DFT results

[GAM] Ir5Rh (110) surface (space group Amm2, orthorhombic), 6.9 Å slab (remark: doubtful: it includes the strain energy of another functional's geometry): surface energy = 2.63 J/m²
[LDA] MgLa2CoC (space group P4/mmm, tetragonal), phosphorus replacing carbon, sublattice concentration 1/6: substitution energy = -1.80 eV